DFT results

AlFe (space group Cmmm) was studied in r²SCAN, where its PDOS(E_F) of iron 3d orbitals per eV per atom of Fe equals 0.44 and its PDOS(E_F) of aluminum 3p orbitals per eV per atom of Al equals 0.12.
ScMnPt2 (space group Pmmm) was studied in r²SCAN, where its PDOS(E_F) of scandium 3d orbitals per eV per atom of Sc equals 0.31, its PDOS(E_F) of manganese 3d orbitals per eV per atom of Mn equals 0.22 and its PDOS(E_F) of platinum 5d orbitals per eV per atom of Pt equals 0.15.
Within r²SCAN, CrIr4Ti5 (space group P4/mmm) is found to have a PDOS(E_F) of titanium 3d orbitals per eV per atom of Ti of 0.84, a PDOS(E_F) of chromium 3d orbitals per eV per atom of Cr of 0.59 and a PDOS(E_F) of iridium 5d orbitals per eV per atom of Ir of 0.74.
Within r2SCAN+rVV10, Nb2SiTe4 (space group P2/m) is found to have a PDOS(E_F) of niobium 4d orbitals per eV per atom of Nb of 0.54, a PDOS(E_F) of silicon 3p orbitals per eV per atom of Si of 0.048, a PDOS(E_F) of tellurium 5s orbitals per eV per atom of Te of 0.004 and a PDOS(E_F) of tellurium 5p orbitals per eV per atom of Te of 0.12.